First-principles data

amorphous InGaZnO4 (cooled at 270 K/ps), O atom (bonded to 2 In and 2 Zn at 1.97 to 2.20 Å), defect-free, quenched sample 5 by LAK on r2SCAN geometries (remark: such values missed their lab check; a learned potential made the glass) -> oxygen-17 quadrupolar coupling C_Q -2.42 MHz